- tetragonal Hf4PtPd [#123], +2.4% uniaxial strain along [001], other dimensions held: TM electronic density of states near the Fermi level (within about 0.2 eV) 0.587 states/eV per atom, uniaxial stress (+ tensile, − compressive) 4.152 GPa
- tetragonal PtRhCu6 [#123]: r2SCAN electronic density of states near the Fermi level (within about 0.2 eV) 0.648 states/eV per atom
- tetragonal Ti3MoRh2 [#123], on the lattice of Ti3MoCu2: LDA electronic density of states near the Fermi level (within about 0.2 eV) 0.718 states/eV per atom
- HP-LaPdSn, +4.5% uniaxial strain along [11-20]: WC electronic density of states near the Fermi level (within about 0.2 eV) 0.301 states/eV per atom
- cubic EuMgZnAl [#216], at 1.5 GPa: WC electronic density of states near the Fermi level (within about 0.2 eV) 0.689 states/eV per atom, average electron speed at the Fermi level 3.936 10⁵ m/s, spin polarisation in the vicinity of the Fermi level 47.87 %, maximum spin magnetic moment on a single atom 6.600 μ_B
- WRuCoPd [Pmmm]: HSE06 electronic density of states near the Fermi level (within about 0.2 eV) 0.430 states/eV per atom, spin polarisation in the vicinity of the Fermi level 21.35 %, maximum spin magnetic moment on a single atom 2.010 μ_B
- rhombohedral VPbO2 [#166], +1% uniaxial strain along [11-20]: r2SCAN (remark: doubtful: the cells may be in different spin or electronic states, so their differences needn't come from the stated change) electronic density of states near the Fermi level (within about 0.2 eV) 0.478 states/eV per atom, average electron speed at the Fermi level 3.653 10⁵ m/s, spin polarisation in the vicinity of the Fermi level 84.38 %, strain energy Es -3.510 meV per atom, uniaxial stress (+ tensile, − compressive) -1.178 GPa
- orthorhombic Ti4TaV3Mn2 [#38]: HSE06 electronic density of states near the Fermi level (within about 0.2 eV) 0.652 states/eV per atom
- ZrRh [Pnma]: HSE06 electronic density of states near the Fermi level (within about 0.2 eV) 0.295 states/eV per atom
- tetragonal Ta3W5 [#119]: BEEF-vdW electronic density of states near the Fermi level (within about 0.2 eV) 0.473 states/eV per atom
- NbSn2 [I4/mcm]: HSEsol+SOC electronic density of states near the Fermi level (within about 0.2 eV) 0.494 states/eV per atom
- TiTa2C3 [Immm]: r2SCAN electronic density of states near the Fermi level (within about 0.2 eV) 0.290 states/eV per atom
- tetragonal HfCuSi2 [#129], +1.2% biaxial strain in the (001) plane: r²SCAN+SOC electronic density of states near the Fermi level (within about 0.2 eV) 0.391 states/eV per atom, strain energy Es 3.336 meV per atom, mean biaxial stress (tension positive) 2.829 GPa
- tetragonal Ta2MoNi [#123]: r²SCAN+rVV10 electronic density of states near the Fermi level (within about 0.2 eV) 0.856 states/eV per atom, average electron speed at the Fermi level 3.440 10⁵ m/s
- famatinite Cu3SbS4 [I-42m], +2.4% biaxial strain in the (100) plane, other dimensions held: r2SCAN electronic density of states near the Fermi level (within about 0.2 eV) 0.196 states/eV per atom, strain energy Es 10.93 meV per atom, mean biaxial stress (tension positive) 3.548 GPa
- BaCaGa [I4mm]: LDA electronic density of states near the Fermi level (within about 0.2 eV) 0.764 states/eV per atom, average electron speed at the Fermi level 3.982 10⁵ m/s